formula & case & theory & remark & mean high-frequency relative permittivity \\
\hline
Hf0.5Zr0.5O2 with tungsten on 12.5% of its cation sites and charge-compensating vacancies on 6.25% of its cation sites, in the polar orthorhombic Pca2_1 phase & 0 GPa, Zr14Hf12W4O64 quasirandom supercell, single configuration & HSE06 & not checked against measurements; the polar phase is strongly distorted & 4.50 \\